Simulation summary

CaAgBi (P63/mmc) by r2SCAN+rVV10 => Re(ε) at 633 nm 35, imaginary relative permittivity (2nk) at 633 nm 24
Sr2Ir3As4 (Fmmm) by DFT-r2SCAN => maximum ρλ over the transport axes 31.6 ×10⁻¹⁶ Ω m²
Y8ZnTe4Se3 (R-3m) by r2SCAN+rVV10 => imaginary part of the dielectric constant due to interband transitions at 0.5 eV 43, imaginary part of the dielectric constant due to interband transitions at 0.75 eV 25, imaginary part of the dielectric constant due to interband transitions at 1 eV 19, imaginary part of the dielectric constant due to interband transitions at 1.25 eV 16, imaginary part of the dielectric constant due to interband transitions at 1.5 eV 9.4, imaginary part of the dielectric constant due to interband transitions at 2 eV 5.6
Ni6AlB2 (Immm) by DFT-r2SCAN => ΔEf -0.33 eV atom⁻¹
Rb3PbGe2Cl9 (P-3m1) by r2SCAN+rVV10 shifted to the HSE06 gap => refractive index for 589 nm light polarised normal to the c axis 2.42, refractive index at 589 nm for light polarized along c 2.44
TiNbRhAu (P4mm) by DFT-r2SCAN => magnetization M 0.16 Bohr magnetons per atom
Ti2Pd3Pt3 (P63/mmc) by DFT-r2SCAN => ⟨V_Bader⟩(Ti) 9.2 Å3, ⟨V_Bader⟩(Pd) 15.7 Å3, ⟨V_Bader⟩(Pt) 17.9 Å3
La2ScS3 (P-3m1) by DFT-r2SCAN => ΔEf -2.29 eV atom⁻¹
Ca3P2F (C2/c) by DFT-r2SCAN => pressure derivative of the band gap -27.1 meV/GPa, calculated band gap volume deformation potential 1.22 eV, calculated hydrostatic deformation potential of the lowest direct gap (dE/d ln V) 0.91 eV, bulk modulus B 45.2 GPa
Co3RuIr4 (P4/mmm), 193Ir Mössbauer effect by DFT-r2SCAN => mean IS (vs. metallic Ir) 0.68 mm/s
RbAgBiBr6 (C2) by r2SCAN+rVV10 => ⟨V_Bader⟩(Rb) 29.6 Å3, ⟨V_Bader⟩(Ag) 18.4 Å3, ⟨V_Bader⟩(Bi) 22.3 Å3, ⟨V_Bader⟩(Br) 41.0 Å3
LaCo2In5 (Immm) by DFT-r2SCAN => largest on-site spin moment (sphere-integrated) 1.33 μB
Zn15In (P-6m2) by DFT-r2SCAN => smallest zinc–zinc separation d_min 2.59 Å, shortest Zn–In bond length 2.61 Å
PtInF7 (P21/c) by DFT-r2SCAN => energy separation ΔE to the next valence band 0.00 eV
Zr5GeSb2 (I4/mcm) by DFT-r2SCAN => Re(ε) at 633 nm 0.12, imaginary relative permittivity (2nk) at 633 nm 17
Tb(HSeO3)(SeO3)·2H2O (P212121) by r2SCAN+rVV10 shifted to the HSE06 gap => refractive index along the a axis at 589 nm 1.78, refractive index along the b axis at 589 nm 1.76, refractive index at 589 nm for light polarized along c 1.74
Pt2NiAl (Fm-3m) by DFT-r2SCAN => wavelength of the dip in reflectivity 590 nm, reflectance at the local minimum of the reflection spectrum 40 %
Ti2PdZn8 (C2/m) by DFT-r2SCAN => 3d-projected local density of states at the Fermi level per eV per titanium atom 1.08, 4d-projected local density of states at the Fermi level per eV per palladium atom 0.16, 3d-projected local density of states at the Fermi level per eV per zinc atom 0.009
Cs3AgSe (P21/m) by r2SCAN+rVV10 => distance to the convex hull 51 meV/atom, cohesive energy per atom 2.38 eV atom⁻¹, ρ_calc 4.59 g cm⁻³
Zr3Ti2 (C2/c) by DFT-r2SCAN => ΔEf 0.06 eV atom⁻¹
Pu3Co (Cmcm) by DFT-r2SCAN => average Pu Bader charge 0.38 e, average Co Bader charge -1.15 e
Mg2CoF6 (R3) by DFT-HSE06 => calculated energy band gap 5.28 eV
Fe5IrSi2 (P-4m2) by DFT-r2SCAN => plasma frequency 4.91 eV, rms electron group velocity at EF 4.13 ×10⁵ m/s, product of resistivity and mean free path 9.84 ×10⁻¹⁶ Ω m², ωp,min 4.70 eV, maximum plasma frequency 5.01 eV, ρλ product along the best axis 9.66 ×10⁻¹⁶ Ω m²
germanium telluride (Cmcm) by r2SCAN+rVV10 => centroid of the occupied Te 5p PDOS (E_VBM = 0) -3.09 eV